Crystal; Symmetry; Functional; Remark; Result
Hf2GeAs3; P-4m2; r²SCAN; doubtful; "basal-plane resistivity due to electron-phonon scattering at 300 K 26.16 uOhm cm; ρ_c (phonon-limited, 300 K) 137.3 uOhm cm; total EPC strength λ 0.580; mean free path of electrons at 300 K 6.157 nm"
HfS (hafnium sulfide); I4_1md; HSE06; -; theoretical energy gap 0.32 eV